DFT results

formula & case & functional & remark & result \\
\hline
O vacancy with added OH near the interface of nitrided SiO2 on the polar faces of 4H-SiC & nitrided a-SiO2 on 4H-SiC(0001), Si face, interface 1, 0.9 Å into the SiO2 & HSE06 hybrid DFT & one site in one model & net spin polarization N↑ − N↓ in charge state -1 0.00 μ_B \\
a regular Ge-Ge bond with added O near the interface of nitrided GeO2 on Ge(001) & 1.1 Å into the Ge from interface 2 & HSE06 hybrid DFT & one site in one model; the defect moves or rebonds away from this site & net spin polarization N↑ − N↓ in charge state 0 0.00 μ_B; shortest bond length of the O atom, to Ge, charge state 0 1.753 angstrom; IAO atomic charge of O for the defect in charge state 0 -0.79 e \\
Si vacancy containing 2 H atoms close to the interface between HfSiO4 and the underlying Si(001) & distance from interface 1 3.1 Å, within Si, upper (001) face adjoining HfSiO4 & HSE06 hybrid DFT & one site in one model & net spin polarization N↑ − N↓ in charge state 0 0.00 μ_B \\